Calculated properties

r2SCAN+rVV10 with HSE06 band edges predicts that P2/c ZnWO4(110) on I4/mmm Ca2ZnN2(001) has a barrier height for holes going from ZnWO4 to Ca2ZnN2 of -3.78 eV and a barrier height for electrons going from Ca2ZnN2 to ZnWO4 of -1.03 eV.